Computed values

When AuGaMg2O4 (I-42m, tetragonal) is calculated with PBEsol, the theoretical band gap is 0.00 eV. We ran HSE06 on Nb3C2 (P4/mbm) and found that its theoretical band gap is 0.00 eV. When Cu2MgZn (Cmmm, orthorhombic) (lattice fixed to that of MgPd2Zn) is calculated with HISS+SOC, the theoretical band gap is 0.00 eV. Measurements on unstrained Li2O (Fm-3m) find a band gap of 8.0 eV (single crystal). We ran HSE06 on Li2O (Pnma, orthorhombic) (biaxial ε∥ = +2.4%, (001) plane) and found that its theoretical band gap is 7.24 eV. When CaLiP (P-62m, hexagonal) is calculated with CAM-B3LYP, the theoretical band gap is 5.10 eV. When S2SeZn3 (Imm2, orthorhombic) is calculated with evGW0@PBEsol, the theoretical band gap is 3.12 eV. We ran PBEsol+SOC on CoFe2Mn2Pd (P2/m, monoclinic) and found that its theoretical band gap is 0.00 eV. When Ge5La4Pt2Si (Fmm2, orthorhombic) is calculated with PBEsol, the theoretical band gap is 0.00 eV. When MgK2ZnF6 (Fm-3m) is calculated with r2SCAN, the theoretical band gap is 6.56 eV. When Ge3SiTa4Ti4 (Amm2, orthorhombic) (+2.4% biaxial strain in (100), no Poisson relaxation) is calculated with HSE06, the theoretical band gap is 0.00 eV. We ran PBEsol on BiRbSTe (R3m, rhombohedral) (lattice fixed to that of CsBiSTe) and found that its theoretical band gap is 1.30 eV. We ran HSE06 on CsKNb2O6 (R3m, rhombohedral) and found that its theoretical band gap is 4.40 eV.